According to r2SCAN meta-GGA, Rb2SeCl4IBr (I4mm) (+1.2% biaxial strain parallel to (110)) has a mean atomic volume of 32 Å^3/atom. According to r2SCAN meta-GGA, InAl3P2As2 (P-4m2) (+2% uniaxial strain along [110]) has an average strain perpendicular to the loading direction of -0.649 %. At the OFR2 level, Y3SbBi2 (P-3m1) shows a calculated energy band gap of 0.0 eV. According to PET-OMAD-S (machine-learned potential), ordered HgS0.25Se0.25Te0.5 (P3m1) has a frequency of the lowest Γ-point optical mode (negative values denote imaginary frequencies) of 13.56 cm^-1.